Crystal	Symmetry	Case	Theory	Remark	Result
Al5CuY3	-	(10-10) slab, approximately 12 Å thick, indexed in the unit cell of the ordered structure	HSE06	-	calculated band-gap energy 0.00 eV
Pb4SSeTe2	P4mm	-	PBEsol	-	atomic volume 30.4 Å^3/atom
In4AuSb(11-20) surface	R-3m, rhombohedral	slab thickness = 4.6 Å	r2SCAN	doubtful	work function Φ 4.25 eV
Ni2Pt2Fe	R3m, rhombohedral	-	r2SCAN	-	magnetization M 1.04 μ_B/atom
NiCo2Mo3Si3(11-20) surface	P3m1, trigonal	slab thickness = 7.6 Å	r2SCAN	-	nearest-neighbor distance averaged over all atoms 2.294 Å; z_max − z_min of the slab's atomic positions 6.049 Å; smallest interatomic separation 2.195 Å
Ba2Pt4Ga3Sb	C222	neutral Sb-on-Pt antisite (site 1 of 3), 30-atom cell	r2SCAN	-	electronic density of states near the Fermi level (within about 0.4 eV) 0.385 states/eV per atom
BaH2TeO2F4	Pmn21	(100) surface, 12.3 Å film	PBEsol	-	surface energy γ 0.20 J m⁻²
LaSnSe	P4/nmm	-	r2SCAN	-	unit-cell edge length a 4.222 Å; lattice constant c 9.643 Å
TaAuAg	P4/nmm	(110) surface, 4.0 Å film	r2SCAN	-	nearest-neighbor distance averaged over all atoms 2.802 Å; z_max − z_min of the slab's atomic positions 2.105 Å; smallest interatomic separation 2.725 Å
ZnSc4	I4/mmm, tetragonal	-	PBEsol	-	E_f -0.12 eV/atom
In2SnGeGa2Te6	Amm2, orthorhombic	-	HISS	-	electronic density of states near the Fermi level (within about 0.4 eV) 0.314 states/eV per atom; energy of mixing ΔE_mix (reference states: InGeGaTe3 and InSnGaTe3, both in space group I4mm) 4.718 meV per atom
Zr3HfO8	I-42m, tetragonal	-	r2SCAN	-	unit-cell edge length a 5.081 Å; lattice constant c 10.43 Å